First-principles data

Calculations on HfGeTe4 (Cmc21) with vdW-DF-cx yield a magnetization M of 0.0 μB per atom. Calculations on TaOs (Pm-3m, no. 221) with r2SCAN yield a magnetization M of 0.0 μB per atom. With HSE06, we obtain for LaScTeO6 (P312, no. 149) a magnetization M of 0.0 μB per atom. Calculations on BaSrMn2O6 (P63/mmc) with r²SCAN+U yield a magnetization M of 0.0 μB per atom. Calculations on spinel CdCr2O4 (Fd-3m) with PBE yield a magnetization M of 0.0 μB per atom. Calculations on CoGeS3 (P42/mcm) with r2SCAN yield a magnetization M of 0.0 μB per atom. With r²SCAN+U, we obtain for NaNiInF6 (P-31c, no. 163) (remark: the magnetic order is undecided) a magnetization M of 0.2 μB per atom. Calculations on Ra2GdWO6 (P-6m2, no. 187) with r²SCAN+U (remark: the magnetic order is undecided) yield a magnetization M of 0.3 μB per atom. Calculations on CoAlB (P4/nmm, no. 129) with r2SCAN yield a magnetization M of 0.0 μB per atom. With PBE, we obtain for Si3B7C3P7 (R3m) a magnetization M of 0.0 μB per atom. With r2SCAN, we obtain for Na2TlBi (Fm-3m, no. 225) a magnetization M of 0.0 μB per atom. Calculations on CrSn2TaO6 (R3, no. 146) with r2SCAN yield a magnetization M of 0.0 μB per atom. Calculations on SiCO4 (I-4, no. 82) with r2SCAN yield a magnetization M of 0.0 μB per atom. Calculations on Zn3As2 (Pn-3m) with HSE06 yield a magnetization M of 0.0 μB per atom. With r²SCAN+U+rVV10, we obtain for CoNbI6 (R3, no. 146) (remark: the magnetic order is undecided) a magnetization M of 0.0 μB per atom. With r²SCAN+D4, we obtain for PH4F (P4/nmm, no. 129) a magnetization M of 0.0 μB per atom. With r2SCAN, we obtain for CeCoP (P63/mmc) a magnetization M of 0.0 μB per atom. With r²SCAN+rVV10, we obtain for KAs2BrCl6 (Ima2, no. 46) a magnetization M of 0.0 μB per atom. Calculations on Y4Sc2O9 (C2/m, no. 12) with PBE yield a magnetization M of 0.0 μB per atom. With PBE, we obtain for BaCoIO6 (P312) a magnetization M of 0.0 μB per atom. With r²SCAN+rVV10, we obtain for NaBaP (P-62m, no. 189) a magnetization M of 0.0 μB per atom. Calculations on As (P3m1, no. 156) with r²SCAN+rVV10 yield a magnetization M of 0.0 μB per atom. With r²SCAN+D4, we obtain for AgS (C2/m, no. 12) a magnetization M of 0.0 μB per atom. Calculations on NaAgBi2S4 (P2/m) with r2SCAN yield a magnetization M of 0.0 μB per atom. With r²SCAN+U, we obtain for Y2AlCrO6 (P21/c, no. 14) (remark: the magnetic order is undecided) a magnetization M of 0.0 μB per atom. With r²SCAN+rVV10, we obtain for V2F7 (Imma, no. 74) a magnetization M of 0.3 μB per atom. Calculations on AlOF (Pnma, no. 62) with PBE yield a magnetization M of 0.0 μB per atom. Calculations on SrCrAsF (P4/nmm, no. 129) with r2SCAN yield a magnetization M of 0.0 μB per atom. Calculations on Sr4Fe3CrO8 (I4/mmm, no. 139) with r2SCAN yield a magnetization M of 0.0 μB per atom. With r2SCAN, we obtain for KTlSeO3 (P-3, no. 147) a magnetization M of 0.0 μB per atom. With r²SCAN+U, we obtain for Cs2NiRhO6 (C2/c, no. 15) a magnetization M of 0.0 μB per atom. With r2SCAN, we obtain for LaB2N3 (P6/mmm, no. 191) a magnetization M of 0.0 μB per atom.